DFT results

At the PET-OMat-S (machine-learned potential) level, V4TaC5 (space group I4/m) shows a formation enthalpy of -0.5 eV per atom.